{"compound": "Sc2AlN3", "space_group": "No. 12", "method": "PET-MAD-S 1.6 (machine-learned potential)", "bulk modulus B0 [GPa]": 208}
{"compound": "MgZnSiGeO6", "space_group": "No. 146", "method": "MACE-MPA-0 (machine-learned potential)", "bulk modulus B0 [GPa]": 172}
{"compound": "Li5Al4", "space_group": "No. 164", "method": "GGA-PBE", "bulk modulus B0 [GPa]": 42}
{"compound": "La12AlGaAs2", "space_group": "No. 139", "method": "PET-OMat-S (machine-learned potential)", "bulk modulus B0 [GPa]": 42}
{"compound": "Hg4SeS3", "space_group": "No. 215", "method": "AM05", "bulk modulus B0 [GPa]": 55}
{"compound": "Mo2WAl", "space_group": "No. 44", "method": "EAM (force field)", "bulk modulus B0 [GPa]": 200}
{"compound": "Fe3Co2Ni", "space_group": "Cmmm", "method": "MEAM (force field)", "remark": "doubtful: it relaxed to a cell whose proportions differ from the given one's by over 8%", "bulk modulus B0 [GPa]": 204}
{"compound": "WMo3N4", "space_group": "No. 187", "method": "GGA-PBEsol", "bulk modulus B0 [GPa]": 391}